Calculated properties

According to HSE06, B on Si's site next to Ga on Si's site in diamond cubic Si (Fd-3m) (net spin 1 μB at charge -1 and 0 μB at charge -2) (remark: the pair isn't bound at some charges) has a mass-weighted atomic displacement between the relaxed -1 and -2 charge states of 1.33 amu^½ Å and a largest atom displacement on changing charge state, -1/-2 of 0.11 angstrom. At the DD-r2SCAN level, the oxygen interstitial adjacent to a substitutional nitrogen impurity in diamond-cubic germanium (Fd-3m) (net magnetization 1 μB (q = 0), 0 μB (q = -1)) shows a mass-weighted atomic displacement between the relaxed 0 and -1 charge states of 3.70 amu^½ Å and a largest atom displacement on changing charge state, 0/-1 of 0.34 angstrom. At the HISS level, Co on Si's site in 3C-SiC (F-43m) (net spin 1 μB at charge 0 and 2 μB at charge -1, in a metastable form at charge -1) shows a mass-weighted atomic displacement between the relaxed 0 and -1 charge states of 0.81 amu^½ Å and a largest atom displacement on changing charge state, 0/-1 of 0.06 angstrom. According to DD-r2SCAN, an oxygen-on-nitrogen antisite in sinoite (disilicon dinitride oxide) (net magnetization 1 μB (q = -2), 0 μB (q = -3)) (remark: one charge is never the lowest (negative U)) has a mass-weighted atomic displacement between the relaxed -2 and -3 charge states of 4.94 amu^½ Å and a largest atom displacement on changing charge state, -2/-3 of 0.72 angstrom. According to r²SCAN, aluminum at the germanium position in hexagonal germanium dioxide (net magnetization 1 μB (q = 0), 0 μB (q = -1)) has a mass-weighted atomic displacement between the relaxed 0 and -1 charge states of 1.82 amu^½ Å and a largest atom displacement on changing charge state, 0/-1 of 0.09 angstrom. At the HSE06 level, niobium at the aluminum position in alpha-alumina (net magnetization 1 μB (q = +1), 2 μB (q = 0)) shows a mass-weighted atomic displacement between the relaxed +1 and 0 charge states of 1.15 amu^½ Å and a largest atom displacement on changing charge state, +1/0 of 0.10 angstrom. According to DD-r2SCAN, the nitrogen vacancy adjacent to boron at the aluminum position in wurtzite aluminum nitride (net magnetization 1 μB (q = +2), 0 μB (q = +1)) has a mass-weighted atomic displacement between the relaxed +2 and +1 charge states of 2.41 amu^½ Å and a largest atom displacement on changing charge state, +2/+1 of 0.35 angstrom. At the DD-r2SCAN level, interstitial C in monoclinic ZrO2 (P21/c) (net spin 1 μB at charge -3 and 0 μB at charge -4, in a metastable form at charge -4) (remark: one charge is never the lowest (negative U); the same atoms are lower as another defect) shows a mass-weighted atomic displacement between the relaxed -3 and -4 charge states of 5.73 amu^½ Å and a largest atom displacement on changing charge state, -3/-4 of 0.46 angstrom. At the HISS level, Sr on Hf's site next to a vacancy of O in monoclinic HfO2 (P21/c) (on the O site with 3 Hf neighbours at a mean 2.08 Å, net spin 0 μB at charge +2 and 1 μB at charge +1, in a metastable form at charge +1) (remark: one charge is never the lowest (negative U)) shows a mass-weighted atomic displacement between the relaxed +2 and +1 charge states of 3.59 amu^½ Å and a largest atom displacement on changing charge state, +2/+1 of 0.31 angstrom. According to HSE06, the oxygen interstitial adjacent to hafnium at the silicon position in beta-silicon nitride (total spin moment of 1 μB in the -1 charge state and 0 μB in the -2 charge state, with a metastable structure in the -2 charge state) (remark: one charge is never the lowest (negative U)) has a mass-weighted atomic displacement between the relaxed -1 and -2 charge states of 3.01 amu^½ Å and a largest atom displacement on changing charge state, -1/-2 of 0.26 angstrom. According to HSE06, interstitial-type O defect near the boundary of non-crystalline HfO2 on non-crystalline InGaZn4O7 (distance 0.3 Å into a-HfO2 from interface 2, bonding: 1 O (q = +2), 1 Hf + 1 In + 1 Zn (q = -2)) (remark: one site in one model; includes a wider rearrangement of the stack; the defect moves or rebonds away from this site; not converged with the cell's size; this method missed its lab check; includes rebonding) has a ΔQ between the relaxed geometries of charge states 0 and -2 of 12.2 amu^½ Å. According to r²SCAN, chromium at the titanium position in anatase (titanium dioxide) (net magnetization 1 μB (q = +1), 2 μB (q = 0)) has a mass-weighted atomic displacement between the relaxed +1 and 0 charge states of 2.19 amu^½ Å and a largest atom displacement on changing charge state, +1/0 of 0.17 angstrom.